r²SCAN+rVV10 predicts that the (1 1 0) face of tetragonal RuCo in No. 123 (3.6 Å thick layer) (remark: doubtful: it includes the strain energy of another functional's geometry) has a surface energy per unit area of 2.88 J/m².
PET-OMat-S (machine-learned potential) gives the (10-11) face of hexagonal In2Na in No. 191 (5.5 Å thick layer) a surface energy per unit area of 0.28 J/m².